Task: estimate the PBEsol result for a sheet of As2Se3 (-0.8% uniaxial strain along a shortest lattice vector).
Answer: unit-cell edge length a 4.117 Å, lattice parameter b 12.03 Å, average distance from each atom to its closest neighbor 2.396 Å, distance between the outermost atomic planes 2.938 Å, shortest As–neighbor distance in the first coordination shell 2.379 Å and largest As–ligand distance in the first coordination shell 2.464 Å

Task: estimate the PBE result for HgSiN$_{2}$ (P3m1) (under biaxial strain of -2.4% in the (11-20) plane).
Answer: unit-cell edge length a 3.099 Å, c-axis lattice parameter 5.816 Å, D$_{calc}$ 8.602 g cm⁻³, average distance from each atom to its closest neighbor 1.837 Å, shortest Si–neighbor distance in the first coordination shell 1.628 Å and largest Si–ligand distance in the first coordination shell 1.628 Å

Task: estimate the PBEsol result for Cu$_{7}$Ni (Fm-3m).
Answer: unit-cell edge length a 7.102 Å, D$_{calc}$ 9.338 g cm⁻³, average distance from each atom to its closest neighbor 2.511 Å, shortest Ni–neighbor distance in the first coordination shell 2.511 Å and largest Ni–ligand distance in the first coordination shell 2.511 Å

Q: What does PBE give for wurtzite GaN (P63mc)?
A: The unit-cell edge length a is 3.217 Å, the c-axis lattice parameter is 5.242 Å, the D$_{calc}$ is 5.918 g cm⁻³, the average distance from each atom to its closest neighbor is 1.967 Å and the closest interatomic contact involving gallium is 1.967 Å.
Experimentally, it has a = 3.18, c = 5.17 Å and a density of 6.1 g/cm³ (298 K).

Task: estimate the r2SCAN result for TaW$_{3}$Ag (Cm) (7.5 GPa).
Answer: unit-cell edge length a 13.23 Å, lattice parameter b 4.540 Å, c-axis lattice parameter 2.693 Å, D$_{calc}$ 17.40 g cm⁻³, average distance from each atom to its closest neighbor 2.693 Å and shortest Ag–neighbor distance in the first coordination shell 2.693 Å

Task: estimate the PBEsol result for WP (I41md).
Answer: unit-cell edge length a 3.210 Å, c-axis lattice parameter 11.11 Å, D$_{calc}$ 12.47 g cm⁻³, average distance from each atom to its closest neighbor 2.447 Å, shortest W–neighbor distance in the first coordination shell 2.447 Å and largest W–ligand distance in the first coordination shell 2.458 Å
As measured, WP (MnP type, Pnma) has a density of 12.06 g/cm³ (direct density measurement).

Q: What does PBE give for In$_{3}$GaP$_{4}$ (P-43m) (under biaxial strain of -1.2% in the (111) plane)?
A: The unit-cell edge length a is 5.810 Å, the D$_{calc}$ is 4.556 g cm⁻³, the average distance from each atom to its closest neighbor is 2.460 Å, the shortest In–neighbor distance in the first coordination shell is 2.550 Å, the largest In–ligand distance in the first coordination shell is 2.566 Å and the strain perpendicular to the (111) plane is 0.649 %.

Q: What does PBE give for fcc Al?
A: The unit-cell edge length a is 4.040 Å, the D$_{calc}$ is 2.717 g cm⁻³ and the average distance from each atom to its closest neighbor is 2.857 Å.
Experimentally, it has a = 4.04 Å and a density of 2.7 g/cm³ (fcc).

Q: What does PBE give for Ge3Si3N8 (Imm2)?
A: The unit-cell edge length a is 5.680 Å, the lattice parameter b is 5.705 Å, the c-axis lattice parameter is 8.053 Å, the D$_{calc}$ is 5.271 g cm⁻³ and the average distance from each atom to its closest neighbor is 1.870 Å.

Task: estimate the PBE result for Ba2SnTiO6 (P4/mmm) (-0.8% biaxial strain in the (001) plane).
Answer: unit-cell edge length a 5.757 Å, c-axis lattice parameter 4.150 Å, D$_{calc}$ 6.488 g cm⁻³, average distance from each atom to its closest neighbor 2.188 Å, shortest Sn–neighbor distance in the first coordination shell 2.075 Å and largest Sn–ligand distance in the first coordination shell 2.091 Å

Task: estimate the PBE+D3(BJ) result for BiSb$_{3}$Te$_{6}$ (R3m) (under biaxial strain of -1% in the (0001) plane).
Answer: unit-cell edge length a 4.258 Å, c-axis lattice parameter 60.52 Å, D$_{calc}$ 7.023 g cm⁻³, average distance from each atom to its closest neighbor 3.039 Å, shortest Bi–neighbor distance in the first coordination shell 3.051 Å and largest Bi–ligand distance in the first coordination shell 3.224 Å

Q: What does PBEsol give for TaNb$_{2}$N$_{3}$ (Amm2) (-1.5% strain applied along the [100] axis)?
A: The unit-cell edge length a is 2.819 Å, the lattice parameter b is 2.939 Å, the c-axis lattice parameter is 15.27 Å, the D$_{calc}$ is 10.73 g cm⁻³, the average distance from each atom to its closest neighbor is 2.200 Å and the shortest N–neighbor distance in the first coordination shell is 2.191 Å.

Q: What does PBE give for TiSiC2 (Cm) (-1.6% biaxial strain in the (001) plane)?
A: The unit-cell edge length a is 36.27 Å, the lattice parameter b is 3.158 Å, the c-axis lattice parameter is 5.677 Å, the D$_{calc}$ is 3.578 g cm⁻³, the average distance from each atom to its closest neighbor is 1.918 Å and the shortest C–neighbor distance in the first coordination shell is 1.846 Å.

Q: What does PBE give for TbVGe (Pnma)?
A: The unit-cell edge length a is 7.192 Å, the lattice parameter b is 3.890 Å and the c-axis lattice parameter is 8.582 Å.

Q: What does PBEsol give for Na$_{3}$Li$_{3}$Cl$_{4}$I$_{2}$ (P2/m) (under biaxial strain of -1.5% in the (100) plane)?
A: The unit-cell edge length a is 7.006 Å, the lattice parameter b is 3.936 Å, the c-axis lattice parameter is 9.546 Å, the D$_{calc}$ is 3.062 g cm⁻³, the average distance from each atom to its closest neighbor is 2.720 Å and the shortest Cl–neighbor distance in the first coordination shell is 2.624 Å.

Q: What does PBE give for InAlSb$_{2}$ (R3m) (4 GPa)?
A: The unit-cell edge length a is 4.427 Å, the c-axis lattice parameter is 21.71 Å, the D$_{calc}$ is 5.208 g cm⁻³, the average distance from each atom to its closest neighbor is 2.671 Å, the shortest Sb–neighbor distance in the first coordination shell is 2.627 Å and the largest Sb–ligand distance in the first coordination shell is 2.790 Å.